Calculated properties

harmonic transition-state theory on r2SCAN+rVV10//rev-vdW-DF2 predicts that the elementary step CH3CCH* → CH3CC* + H* at the Al/Ni-terminated (110) surface of NiAl (remark: the same calculation in rev-vdW-DF2 missed its lab check on barriers) has a log10 of the forward rate constant in s⁻¹ (200 °C) of 1.3, a log10 of the forward rate constant in s⁻¹ (300 °C) of 3.5, a log10 of the forward rate constant in s⁻¹ (400 °C) of 5.1, a log10 of the backward rate constant in s⁻¹ (300 °C, per site at unit coverages) of 5.1 and a log10 of the reaction probability per collision from the gas (300 °C) of 0.0.
harmonic transition-state theory on optB88-vdW//rev-vdW-DF2 predicts that CHCCCHCHC* → CCHCHC* + CHC* on Rh(211) (remark: the same calculation in rev-vdW-DF2 missed its lab check on barriers) has a log10 of the forward rate constant in s⁻¹ (200 °C) of 1.3, a log10 of the forward rate constant in s⁻¹ (300 °C) of 3.4, a log10 of the forward rate constant in s⁻¹ (400 °C) of 4.9 and a log10 of the backward rate constant in s⁻¹ (300 °C, per site at unit coverages) of -1.7.
harmonic transition-state theory on optB88-vdW//rev-vdW-DF2 predicts that the surface reaction CH2C(CH2)CH2O_ads → CH2C(CH2)CHO_ads + H_ads on single-crystal Ru(10-11) (remark: the same calculation in rev-vdW-DF2 missed its lab check on barriers; the saddle is mainly another motion than the bond's breaking) has a log10 of the forward rate constant in s⁻¹ (200 °C) of 8.9, a log10 of the forward rate constant in s⁻¹ (300 °C) of 9.6, a log10 of the forward rate constant in s⁻¹ (400 °C) of 10.1 and a log10 of the backward rate constant in s⁻¹ (300 °C, per site at unit coverages) of 3.9.
harmonic transition-state theory on rev-vdW-DF2 gives the surface reaction CH2CHCCH_ads → CH2CHCC_ads + H_ads on single-crystal Mo(321) (remark: this method missed its lab check on barriers) a log10 of the forward rate constant in s⁻¹ (200 °C) of 5.1, a log10 of the forward rate constant in s⁻¹ (300 °C) of 6.6, a log10 of the forward rate constant in s⁻¹ (400 °C) of 7.6, a log10 of the backward rate constant in s⁻¹ (300 °C, per site at unit coverages) of 4.6 and a log10 of the reaction probability per collision from the gas (300 °C) of 0.0.
harmonic transition-state theory on r2SCAN+rVV10//rev-vdW-DF2 gives H transfer from adsorbed CH2NH2 to the Si/Ti-terminated C54-TiSi2(131) surface (unit cell with a < b < c) to give CH2NH* and H* (remark: the same calculation in rev-vdW-DF2 missed its lab check on barriers) a log10 of the forward rate constant in s⁻¹ (200 °C) of 4.0, a log10 of the forward rate constant in s⁻¹ (300 °C) of 5.6, a log10 of the forward rate constant in s⁻¹ (400 °C) of 6.6 and a log10 of the backward rate constant in s⁻¹ (300 °C, per site at unit coverages) of 4.2.
harmonic transition-state theory on rev-vdW-DF2 predicts that the reaction SiF2I* → SiFI* + F* on Si-terminated hexagonal MoSi2(10-11) (remark: this method missed its lab check on barriers) has a log10 of the forward rate constant in s⁻¹ (200 °C) of 9.6, a log10 of the forward rate constant in s⁻¹ (300 °C) of 10.0 and a log10 of the forward rate constant in s⁻¹ (400 °C) of 10.4.
harmonic transition-state theory on RPBE//rev-vdW-DF2 gives the reaction CCHCHCHC(C)O* → CCHCHCC(C)O* + H* on Ir(211) a log10 of the forward rate constant in s⁻¹ (200 °C) of 7.1, a log10 of the forward rate constant in s⁻¹ (300 °C) of 8.2, a log10 of the forward rate constant in s⁻¹ (400 °C) of 9.0 and a log10 of the backward rate constant in s⁻¹ (300 °C, per site at unit coverages) of 4.7.
harmonic transition-state theory on r2SCAN+rVV10//rev-vdW-DF2 gives decomposition of adsorbed Rh(CH3)F5 to adsorbed RhF5 and adsorbed CH3 on Al/Rh-terminated RhAl(110) (remark: the same calculation in rev-vdW-DF2 missed its lab check on barriers; the barrier may be far too high, as the path may not begin at the reactant's lowest pose; only an estimate, as no saddle converged) a log10 of the forward rate constant in s⁻¹ (200 °C) of 9.5, a log10 of the forward rate constant in s⁻¹ (300 °C) of 10.0, a log10 of the forward rate constant in s⁻¹ (400 °C) of 10.3 and a log10 of the backward rate constant in s⁻¹ (300 °C, per site at unit coverages) of -4.0.
harmonic transition-state theory on optB88-vdW//rev-vdW-DF2 gives the surface reaction Al(N(CH3)2)2Cl(ads) → Al(N(CH3)2)2(ads) + Cl(ads) on CoAl(110) with mixed Al/Co termination (remark: the same calculation in rev-vdW-DF2 missed its lab check on barriers; the barrier may be far too high, as the path may not begin at the reactant's lowest pose) a log10 of the forward rate constant in s⁻¹ (200 °C) of 9.4, a log10 of the forward rate constant in s⁻¹ (300 °C) of 10.2, a log10 of the forward rate constant in s⁻¹ (400 °C) of 10.8, a log10 of the backward rate constant in s⁻¹ (300 °C, per site at unit coverages) of 10.9 and a log10 of the reaction probability per collision from the gas (300 °C) of 0.0.
harmonic transition-state theory on r2SCAN+rVV10//rev-vdW-DF2 predicts that the surface reaction CH3NC_ads → CH2NC_ads + H_ads on single-crystal Co(0001) (remark: the same calculation in rev-vdW-DF2 missed its lab check on barriers) has a log10 of the forward rate constant in s⁻¹ (200 °C) of 1.1, a log10 of the forward rate constant in s⁻¹ (300 °C) of 2.9, a log10 of the forward rate constant in s⁻¹ (400 °C) of 4.1 and a log10 of the backward rate constant in s⁻¹ (300 °C, per site at unit coverages) of 6.9.
harmonic transition-state theory on r2SCAN+rVV10//rev-vdW-DF2 predicts that AlH(CH3)2Cl(ads) + Ti(CH3)Cl2(ads) → Al(CH3)2Cl(ads) + TiH(CH3)Cl2(ads) on Al-terminated γ-TiAl(110) (remark: the same calculation in rev-vdW-DF2 missed its lab check on barriers; a bond is so stretched that an adsorbate may be little more than its pieces; the energy of spin polarization is rev-vdW-DF2's; the saddle is only one stage's, and another may be higher; the barrier may be far too high, as the path may not begin at the reactant's lowest pose; the path may not begin at the reactant's pose; DFT didn't follow the whole path; the slab's lower magnetic state isn't used) has a log10 of the forward rate constant in s⁻¹ (200 °C, per site at unit coverages) of 8.2, a log10 of the forward rate constant in s⁻¹ (300 °C, per site at unit coverages) of 8.8 and a log10 of the forward rate constant in s⁻¹ (400 °C, per site at unit coverages) of 9.3.
harmonic transition-state theory on r2SCAN+rVV10//rev-vdW-DF2 predicts that the elementary step C2H5* → C2H4* + H* at the Si/Ti-terminated (0001) surface of Ti5Si3 (remark: the same calculation in rev-vdW-DF2 missed its lab check on barriers; run without spin, with rev-vdW-DF2's change with spin added; the program warned about an electronic state; the barrier may be too low, as DFT didn't follow the whole path) has a log10 of the forward rate constant in s⁻¹ (200 °C) of 4.3, a log10 of the forward rate constant in s⁻¹ (300 °C) of 5.8, a log10 of the forward rate constant in s⁻¹ (400 °C) of 6.8 and a log10 of the backward rate constant in s⁻¹ (300 °C, per site at unit coverages) of -1.8.
harmonic transition-state theory on rev-vdW-DF2 gives the surface reaction CH3C(CH2)CH3_ads → CH3C(CH2)CH2_ads + H_ads on single-crystal Cu(111) (remark: this method missed its lab check on barriers) a log10 of the forward rate constant in s⁻¹ (200 °C) of 2.3, a log10 of the forward rate constant in s⁻¹ (300 °C) of 4.1, a log10 of the forward rate constant in s⁻¹ (400 °C) of 5.3, a log10 of the backward rate constant in s⁻¹ (300 °C, per site at unit coverages) of 8.0 and a log10 of the reaction probability per collision from the gas (300 °C) of -7.6.
harmonic transition-state theory on r2SCAN+rVV10//rev-vdW-DF2 predicts that SiF2N(CH3)2* dissociation to SiFN(CH3)2* + F* on Si-terminated PtSi(011) (cell axes ordered b < a < c) (remark: the same calculation in rev-vdW-DF2 missed its lab check on barriers) has a log10 of the forward rate constant in s⁻¹ (200 °C) of 2.5, a log10 of the forward rate constant in s⁻¹ (300 °C) of 4.4, a log10 of the forward rate constant in s⁻¹ (400 °C) of 5.7 and a log10 of the backward rate constant in s⁻¹ (300 °C, per site at unit coverages) of 3.2.
harmonic transition-state theory on RPBE//rev-vdW-DF2 gives the reaction CH3CH* → CH3* + CH* on Si-terminated Mo3Si(110) a log10 of the forward rate constant in s⁻¹ (200 °C) of -2.0, a log10 of the forward rate constant in s⁻¹ (300 °C) of 0.5, a log10 of the forward rate constant in s⁻¹ (400 °C) of 2.4 and a log10 of the backward rate constant in s⁻¹ (300 °C, per site at unit coverages) of -1.3.
harmonic transition-state theory on RPBE//rev-vdW-DF2 gives the reaction W((CH3)3CN)2* + O* → W(CH3C(CH2)(CH3)N)((CH3)3CN)* + OH* on W(110) a log10 of the forward rate constant in s⁻¹ (200 °C, per site at unit coverages) of -11.1, a log10 of the forward rate constant in s⁻¹ (300 °C, per site at unit coverages) of -7.2 and a log10 of the forward rate constant in s⁻¹ (400 °C, per site at unit coverages) of -4.4.